First-principles data

formula  symmetry  method  result
V7Ga  I4/mmm  r²SCAN  reflectance at 450 nm 49 %; reflectance at 550 nm 51 %; reflectance at 633 nm 56 %; reflectance at 650 nm 57 %
Sr2Ir2Si2B  C2/m  r²SCAN  ρλ figure of merit along the worst transport axis 61.1 ×10⁻¹⁶ Ω m²